{"formula": "substrate-free HfO2 film 6 cation layers thick, cut parallel to the (010) plane of the monoclinic P21/c crystal", "case": "HCl uptake: 2 per 26 Å² per face", "xc": "one-shot HSE06 on r2SCAN+rVV10 orbitals and geometries", "remark": "not checked against measurements; sensitive to the arrangement of H", "change in ionization potential relative to the bare film (from the bulk VBM, averaged over both surfaces) [eV]": 0.18}
{"formula": "unsupported (101) nanosheet comprising 8 cationic layers of orthorhombic Pca21-ZrO2", "case": "polar along c, each face carrying 4 H2O per 37 Å² cell, with 1 H⁺ fewer on the positive face and 1 more on the negative face", "xc": "one-shot HSE06 on r2SCAN+rVV10 orbitals and geometries", "remark": "not checked against measurements; some molecules are loosely bound and turn easily; sensitive to the arrangement of H", "change in ionization potential relative to the bare film (from the bulk VBM, averaged over both surfaces) [eV]": -1.03}